Calculated properties

Within GGA-PBEsol, B33 TiNi (Cmcm) (r2SCAN structure, axes a < c < b) is found to have a ballistic conductance per unit area across the (111) plane of 0.400 ×10¹⁵ S/m².
Within LAK, Sr<sub>10</sub>Al<sub>4</sub>Si<sub>6</sub>O (Immm) (r2SCAN-relaxed structure, a < b < c) is found to have a ballistic conductance per unit area across the (001) plane of 0.0118 ×10¹⁵ S/m², a ballistic conductance per unit area across the (100) plane of 0.126 ×10¹⁵ S/m², a ballistic conductance per unit area across the (010) plane of 0.0103 ×10¹⁵ S/m², a ballistic conductance per unit area across the (110) plane of 0.119 ×10¹⁵ S/m², a ballistic conductance per unit area across the (101) plane of 0.122 ×10¹⁵ S/m² and a ballistic conductance per unit area across the (011) plane of 0.0115 ×10¹⁵ S/m².
hcp Mg was studied in GGA-PBEsol (remark: not checked against measurements), where its ballistic conductance per unit area across the (0001) plane equals 0.792 ×10¹⁵ S/m², its ballistic conductance per unit area across the (10-10) plane equals 0.766 ×10¹⁵ S/m², its ballistic conductance per unit area across the (11-20) plane equals 0.777 ×10¹⁵ S/m², its ballistic conductance per unit area across the (10-11) plane equals 0.788 ×10¹⁵ S/m² and its average Sharvin conductance per unit area over all plane orientations equals 0.796 ×10¹⁵ S/m².
Ta<sub>3</sub>Ni<sub>2</sub>Si (Fd-3m) (DFT-r2SCAN optimised crystal structure) was studied in r2SCAN meta-GGA, where its ballistic conductance per unit area across the (001) plane equals 0.238 ×10¹⁵ S/m², its ballistic conductance per unit area across the (110) plane equals 0.248 ×10¹⁵ S/m² and its ballistic conductance per unit area across the (111) plane equals 0.254 ×10¹⁵ S/m².
C14 Laves phase CsNa<sub>2</sub> (DFT-r2SCAN optimised crystal structure) was studied in GGA-PBEsol, where its ballistic conductance per unit area across the (0001) plane equals 0.182 ×10¹⁵ S/m², its ballistic conductance per unit area across the (10-10) plane equals 0.204 ×10¹⁵ S/m², its ballistic conductance per unit area across the (11-20) plane equals 0.205 ×10¹⁵ S/m² and its ballistic conductance per unit area across the (10-11) plane equals 0.219 ×10¹⁵ S/m².
Within LAK, CaRhIn<sub>4</sub> (Pmma) (r2SCAN-relaxed structure, b < c < a) is found to have a ballistic conductance per unit area across the (001) plane of 0.215 ×10¹⁵ S/m², a ballistic conductance per unit area across the (100) plane of 0.207 ×10¹⁵ S/m², a ballistic conductance per unit area across the (010) plane of 0.319 ×10¹⁵ S/m², a ballistic conductance per unit area across the (110) plane of 0.300 ×10¹⁵ S/m², a ballistic conductance per unit area across the (101) plane of 0.223 ×10¹⁵ S/m² and a ballistic conductance per unit area across the (011) plane of 0.308 ×10¹⁵ S/m².
Within TASK, B2 PdAl (Pm-3m) (remark: not checked against measurements) is found to have a ballistic conductance per unit area across the (001) plane of 0.892 ×10¹⁵ S/m², a ballistic conductance per unit area across the (110) plane of 0.912 ×10¹⁵ S/m², a ballistic conductance per unit area across the (111) plane of 0.948 ×10¹⁵ S/m² and an average Sharvin conductance per unit area over all plane orientations of 0.916 ×10¹⁵ S/m².
Within r2SCAN meta-GGA, YPd3S4 (Pm-3n) (r2SCAN structure) is found to have a ballistic conductance per unit area across the (001) plane of 0.244 ×10¹⁵ S/m², a ballistic conductance per unit area across the (110) plane of 0.270 ×10¹⁵ S/m² and a ballistic conductance per unit area across the (111) plane of 0.286 ×10¹⁵ S/m².
YAu<sub>2</sub> (I4/mmm) (DFT-r2SCAN optimised crystal structure) was studied in HSE06 hybrid DFT, where its ballistic conductance per unit area across the (001) plane equals 0.454 ×10¹⁵ S/m², its ballistic conductance per unit area across the (100) plane equals 0.422 ×10¹⁵ S/m², its ballistic conductance per unit area across the (110) plane equals 0.441 ×10¹⁵ S/m², its ballistic conductance per unit area across the (101) plane equals 0.440 ×10¹⁵ S/m² and its ballistic conductance per unit area across the (111) plane equals 0.445 ×10¹⁵ S/m².
Within r2SCAN meta-GGA, ε-NiIn (P6/mmm) (remark: not checked against measurements) is found to have a ballistic conductance per unit area across the (0001) plane of 0.916 ×10¹⁵ S/m², a ballistic conductance per unit area across the (10-10) plane of 0.325 ×10¹⁵ S/m², a ballistic conductance per unit area across the (11-20) plane of 0.327 ×10¹⁵ S/m², a ballistic conductance per unit area across the (10-11) plane of 0.710 ×10¹⁵ S/m² and an average Sharvin conductance per unit area over all plane orientations of 0.564 ×10¹⁵ S/m².
Within LAK, Ca<sub>2</sub>Pd<sub>2</sub>Cd (Immm) (r2SCAN-relaxed structure, a < b < c) is found to have a ballistic conductance per unit area across the (111) plane of 0.574 ×10¹⁵ S/m².
LiRhGa2 (Fm-3m) was studied in GGA-PBEsol (remark: not checked against measurements), where its ballistic conductance per unit area across the (001) plane equals 0.960 ×10¹⁵ S/m², its ballistic conductance per unit area across the (110) plane equals 0.915 ×10¹⁵ S/m², its ballistic conductance per unit area across the (111) plane equals 0.947 ×10¹⁵ S/m² and its average Sharvin conductance per unit area over all plane orientations equals 0.940 ×10¹⁵ S/m².